Calculated properties

## monoclinic SnCuAg2 [P21/m, #11], -2.25% biaxial strain in the (010) plane, other dimensions held
SCAN results
density of states within about 0.2 eV of the Fermi level: 0.236 states/eV per atom

## tetragonal VAlAs2Br2 [I-4m2, #119], +2% biaxial strain in the (001) plane
PBE results
remark: doubtful
density of states within about 0.2 eV of the Fermi level: 1.050 states/eV per atom

## orthorhombic TaOTe [Pmn21, #31]
PBEsol results
density of states within about 0.2 eV of the Fermi level: 0.605 states/eV per atom

## cubic NiCoV6 [Pm-3, #200]
r2SCAN results
density of states within about 0.2 eV of the Fermi level: 1.013 states/eV per atom

## AgCu2In [F-43m], at 2 GPa
r2SCAN results
density of states within about 0.2 eV of the Fermi level: 0.254 states/eV per atom
mean Fermi velocity: 13.45 10⁵ m/s

## SrInVO4 [I4mm], at 5 GPa
PBEsol results
density of states within about 0.2 eV of the Fermi level: 0.444 states/eV per atom

## rock-salt scandium nitride
PBEsol results
density of states within about 0.2 eV of the Fermi level: 0.029 states/eV per atom
shear modulus (Hill average): 169.4 GPa
Young's modulus (Hill average): 402.4 GPa
elastic constant C11: 433.6 GPa
elastic constant C12: 105.2 GPa
elastic constant C44: 173.0 GPa

## tetragonal AuPt2Fe [P4/mmm, #123]
WC results
remark: not the ground state
density of states within about 0.2 eV of the Fermi level: 0.952 states/eV per atom
mean Fermi velocity: 3.090 10⁵ m/s
spin polarisation near the Fermi level: -64.09 %
largest spin moment on one atom: 3.222 μB

## TaMoCo6 [P4/mmm], +4.5% biaxial strain in the (001) plane
PBE results
density of states within about 0.2 eV of the Fermi level: 0.773 states/eV per atom
spin polarisation near the Fermi level: -44.54 %
energy relative to the unstrained cell: 44.69 meV/atom
mean in-plane stress, positive in tension: 12.80 GPa

## tetragonal ordered Ti0.5Zr0.5N [P4/mmm, #123], at 8 GPa
PBEsol results
density of states within about 0.2 eV of the Fermi level: 0.386 states/eV per atom
mean Fermi velocity: 7.789 10⁵ m/s

## hexagonal germanium monosulfide [P63/mmc, #194]
WC results
density of states within about 0.2 eV of the Fermi level: 0.143 states/eV per atom

## Ru3Co5 [Pmm2], on the lattice of Fe3Co5
PBE results
density of states within about 0.2 eV of the Fermi level: 1.247 states/eV per atom
spin polarisation near the Fermi level: -17.74 %
largest spin moment on one atom: 1.579 μB

## hexagonal Ag3ZrB2 [P6/mmm, #191]
r2SCAN results
density of states within about 0.2 eV of the Fermi level: 0.343 states/eV per atom

## monoclinic Sn2Cu2AuNi3 [Pm, #6], +1.2% biaxial strain in the (001) plane
revPBE results
density of states within about 0.2 eV of the Fermi level: 0.593 states/eV per atom
energy relative to the unstrained cell: 1.833 meV/atom
mean in-plane stress, positive in tension: 1.440 GPa

## L10 FeNi [P4/mmm, #123]
r2SCAN results
density of states within about 0.2 eV of the Fermi level: 0.616 states/eV per atom
mean Fermi velocity: 4.927 10⁵ m/s
spin polarisation near the Fermi level: -52.48 %
largest spin moment on one atom: 2.910 μB
expt.: Fe0.5Ni0.5 (alloy, Fm-3m): ordered moment 2.54 μB (single crystal, for Fe, 300 K, disordered, neutron scattering)

## orthorhombic IrCoTa [Imma, #74]
vdW-DF-cx results
density of states within about 0.2 eV of the Fermi level: 1.412 states/eV per atom

## rhombohedral PbCo4Fe2Si [R-3m, #166], -1% biaxial strain in the (0001) plane
PBEsol results
density of states within about 0.2 eV of the Fermi level: 0.623 states/eV per atom
spin polarisation near the Fermi level: -21.94 %
largest spin moment on one atom: 2.703 μB

## cubic PbPtSi [F-43m, #216]
optB88-vdW results
density of states within about 0.2 eV of the Fermi level: 0.407 states/eV per atom
mean Fermi velocity: 8.192 10⁵ m/s

## cubic tellurium [Pm-3m, #221], +0.75% biaxial strain in the (110) plane
PBEsol results
density of states within about 0.2 eV of the Fermi level: 0.577 states/eV per atom
energy relative to the unstrained cell: 0.812 meV/atom
mean in-plane stress, positive in tension: 0.530 GPa

## C15 V2Ta, +2% uniaxial strain along [001]
LDA results
density of states within about 0.2 eV of the Fermi level: 1.345 states/eV per atom
energy relative to the unstrained cell: 2.198 meV/atom
uniaxial stress, positive in tension: 2.761 GPa

## Sc2Mn2N3Cl3 [P-6m2]
r2SCAN results
density of states within about 0.2 eV of the Fermi level: 0.139 states/eV per atom
spin polarisation near the Fermi level: 39.52 %
largest spin moment on one atom: 3.751 μB

## monoclinic Ta2S5 [P2/m, #10], at 3 GPa
rev-vdW-DF2 results
density of states within about 0.2 eV of the Fermi level: 0.532 states/eV per atom

## Hf2Ge2SeS [P4mm]
PBEsol results
remark: doubtful
density of states within about 0.2 eV of the Fermi level: 0.129 states/eV per atom

## cubic FeMnSr2O6 [Fm-3m, #225]
optB88-vdW results
remark: doubtful
density of states within about 0.2 eV of the Fermi level: 0.283 states/eV per atom
spin polarisation near the Fermi level: 22.80 %

## cubic VInTl2F6 [Fm-3m, #225]
PBEsol results
density of states within about 0.2 eV of the Fermi level: 0.745 states/eV per atom
spin polarisation near the Fermi level: 100 %
largest spin moment on one atom: 1.787 μB

## Re3S4Se2, ultrathin sheet
revPBE results
density of states within about 0.2 eV of the Fermi level: 0.395 states/eV per atom

## Ti4AlInN2 [P-6m2]
LDA results
density of states within about 0.2 eV of the Fermi level: 0.491 states/eV per atom

## tetragonal InAgPt2 [P4/mmm, #123]
PBE results
density of states within about 0.2 eV of the Fermi level: 0.251 states/eV per atom
mean Fermi velocity: 5.992 10⁵ m/s

## tetragonal SnAl2PbO6 [P4/mmm, #123]
SCAN results
density of states within about 0.2 eV of the Fermi level: 0.192 states/eV per atom

## cubic AlZr2Hf [Fm-3m, #225], on the lattice of HfZr2Ga
WC results
density of states within about 0.2 eV of the Fermi level: 1.367 states/eV per atom
mean Fermi velocity: 2.597 10⁵ m/s

## tetragonal InAgRe2 [P4/mmm, #123]
PBEsol results
density of states within about 0.2 eV of the Fermi level: 1.084 states/eV per atom
mean Fermi velocity: 4.112 10⁵ m/s

## Cu3Au-type Cu3Pd
r²SCAN+SOC results
density of states within about 0.2 eV of the Fermi level: 0.352 states/eV per atom
mean Fermi velocity: 6.718 10⁵ m/s